Computed values

- bare RuAl(110) surface, surface Ru atom (bonded to 6 Al and 4 Ru, and to Cl and W of the adsorbate; 0.2 Å above the adsorbate-free surface's top heavy atom; one of 2 alike) beside intact adsorbed WOCl4, θ = 1.00 nm⁻²: r2SCAN ΔSCF on r2SCAN+rVV10 geometries (remark: its lab check passed, but had no case like this; its calibration, in a metal, may not carry over; at best metastable, as a reacted form is lower) Ru 3d5/2 core-level binding energy (CLBE, Fermi-level reference, aligned to one measured peak) 278.94 eV
- Ru(0001)-(2×2) with 0.25 ML of O in hcp sites, surface Ru atom (bonded to 9 Ru, and to F of the adsorbate; 1.2 Å below the adsorbate-free surface's top heavy atom; one of 2 alike) beside reacted XeF2 (split into Xe (on Ru) and 2 × F (on Ru)), θ = 0.99 nm⁻²: r2SCAN ΔSCF on r2SCAN+rVV10 geometries (remark: its lab check passed, but had no case like this; other products may be lower) Ru 3d5/2 core-level binding energy (CLBE, Fermi-level reference, aligned to one measured peak) 280.05 eV, ΔEB(Ru 3d5/2) relative to the substrate line 0.05 eV, initial-state part of BE(Ru 3d5/2) − BE(substrate Ru 3d5/2) 0.13 eV, core-hole screening contribution to the Ru 3d5/2 BE shift relative to the substrate signal -0.08 eV